r2SCAN run on half-Heusler BiNiSc finished: ΔE_f = -0.70 eV/atom
rev-vdW-DF2 run on AgNa₃Te₂ (Ibam, No. 72) finished: mean atomic volume = 32.1 Å3/atom
PBEsol run on NaBO₂ (R3̄c, No. 167) (remark: without LO-TO splitting) finished: highest phonon wavenumber at q = 0 (without LO–TO splitting) = 1547 1/cm
r2SCAN run on PbLi₁₀Si₂O₁₀ (C2/m, No. 12) finished: ΔE_f = -2.36 eV/atom
r2SCAN run on La6TeO12 (R-3) finished: density = 6.23 g/cc, cohesive energy = 6.43 eV/atom
r2SCAN run on AcAl3S6 (R3) finished: density = 3.71 g/cc, energy relative to competing phases = 26 meV/atom, cohesive energy = 4.77 eV/atom
r2SCAN+rVV10 run on InBi₂Se₄Cl (C2/m, No. 12) finished: mean atomic volume = 26.1 Å3/atom
r2SCAN+rVV10 run on CsYSe2 (R-3m) finished: density = 4.93 g/cc, energy relative to competing phases = -88 meV/atom, cohesive energy = 4.68 eV/atom